Computed values

When gaseous Mo(PF3)4 (name: tetrakis(trifluorophosphine)molybdenum) is calculated with binary-encounter-Bethe (BEB) theory on Hartree-Fock orbitals with an ωB97M-V threshold (remark: not checked against measurements; Hartree-Fock's electronic state may differ from DFT's), the total ionisation cross section σ_ion for 10 eV electrons is 0.358 Å², the total ionisation cross section σ_ion for 12 eV electrons is 1.19 Å², the total ionisation cross section σ_ion for 15 eV electrons is 2.41 Å², the total ionisation cross section σ_ion for 20 eV electrons is 4.81 Å², the total ionisation cross section σ_ion for 30 eV electrons is 11.8 Å² and the total ionisation cross section σ_ion for 50 eV electrons is 19.7 Å².
When HfI4 adsorbed on a full inhibitor layer of trimethoxy(propyl)silane (bound by Si(nPr)(OMe)3 + H* → SiC5H13O2* + CH4O; 2.8 per nm²) on OH-terminated amorphous SiO₂ (4.1 OH nm⁻²) (surface cell area 1.45 nm²) is calculated with rev-vdW-DF2//r2SCAN+rVV10 (remark: not checked against measurements; one patch of a glass that a learned potential made; the slab has a lower form), the molecular ΔE_ads (negative for binding) is -0.45 eV.
We ran HSE06 on r2SCAN geometries on a Ga atom (with a share of the trapped electrons; neighbours O at 1.86, 1.89 and 1.91 Å; nearest metal Ga at 2.71 Å; 1.53 Å from the defect) at an O vacancy (charge 0; the missing O was bonded to 1 In, 2 Ga and 1 Zn; nearest metals Ga at 1.5 Å, Ga at 1.7 Å, Zn at 2.2 Å, In at 2.4 Å and Ga at 3.5 Å) in amorphous InGaZnO₄ (remark: such values missed their lab check; a learned potential made the glass) and found that its C_Q(⁷¹Ga) is -8.3 MHz and its electric field gradient asymmetry parameter is 0.77.
When an O atom (bonded to 1 Ga and 3 Zn; 2.96 Å from the defect) at interstitial H (charge -1; as H on metal; nearest metals Ga at 1.6 Å, In at 2.2 Å, Zn at 3.2 Å, Zn at 3.3 Å and Zn at 3.3 Å) in amorphous In-Ga-Zn oxide (In:Ga:Zn = 3:1:2) is calculated with HSE06 on r2SCAN geometries (remark: such values missed their lab check; a learned potential made the glass; usually not the lowest form at this charge; the sign means little, as η is near 1), the nuclear quadrupole coupling constant C_Q of ¹⁷O is -3.90 MHz.
We ran RPBE on W substituting for Al at the Σ3 (112)[1-10] symmetric tilt grain boundary in CsCl-type RuAl (one solute atom per 0.87 nm²) (remark: not checked against measurements) and found that its energy of the solute at its most stable segregation site minus that on a substitutional site in bulk RuAl is -0.30 eV.
We ran ωB97M-V//ωB97X-D3(BJ) on the gas-phase dissociative ionization e⁻ + WO(OMe) → WO⁺ + OCH3 + 2 e⁻ (remark: not checked against measurements) and found that its reaction threshold energy from thermochemistry at 0 K is 12.35 eV.
When the reaction Al(MeCp)I* → Al(MeCp)* + I* on Al/Sc-terminated Al3Sc(111) is calculated with harmonic transition-state theory on optB88-vdW//rev-vdW-DF2 (remark: the same calculation in rev-vdW-DF2 missed its lab check on barriers), the log₁₀(k_−1/s⁻¹), reverse step, per site with θ = 1 for each reacting adsorbate, T = 300 °C is 10.3.
When gaseous HfF2(NMe2)2 (name: bis(dimethylamido)difluorohafnium) is calculated with ωB97M-V without VV10//ωB97X-D3(BJ), the permanent electric dipole moment is 2.78 D.
We ran ωB97X-D3(BJ) on gaseous ZrCpF3⁻ (doublet, anion of: (cyclopentadienyl)trifluorozirconium) and found that its net Hirshfeld charge on the Zr atom is 0.47 e, its total Hirshfeld charge of the cyclopentadienyl group is -0.37 e, its Hirshfeld q_min(F) is -0.38 e, its max. Hirshfeld charge on one F atom is -0.36 e, its Hirshfeld spin on Zr is 0.74 and its integrated spin density on the cyclopentadienyl moiety (Hirshfeld partitioning) is 0.17.
When a C dangling bond (backed by three C, a C on a Si site of the top layer) with added F near the interface of SiO2 on the polar faces of 4H-SiC (model 4) (1.1 Å into the 4H-SiC from interface 1, the Si face, (0001), of 4H-SiC against SiO2) is calculated with HSE (remark: one site in one model; the site was built around H, so may be tight; a lower structure may be missing; not checked against measurements), the passivation reaction energy referenced to F₂ molecules, with the Fermi level at midgap of 4H-SiC (negative = exothermic) is -3.63 eV and the passivation reaction energy (negative if exothermic) from HF, releasing 1/2 H2 (Fermi level at mid-gap of 4H-SiC) is -0.73 eV.
When the aqueous half-reaction [Ru(HO2)(H2O)5]³⁺ + e⁻ ⇌ [Ru(HO2)(H2O)5]²⁺ (ligand, in any protonation state: peroxide) is calculated with ωB97M-V/SMD//B3LYP-D4 with 12 explicit outer waters (remark: the method's mean absolute error on like measurements is 0.19 V; a ligand is largely a radical, so the oxidation state is only formal), the E°_red (vs. SHE) is 1.54 V.
When an intermediate of the gas-phase ligand exchange Co(acac)2 + BH3 → CoH(acac) + BH2OC(CH3)(CHC(CH3)(O)) (quartet, with both the old and the new bonds; acac: acetylacetonate) is calculated with r2SCAN-D4//ωB97X-D3(BJ) (remark: not checked against measurements), the H(298 K) − ΣH(free reactants, 298 K) is -85.6 kJ mol⁻¹.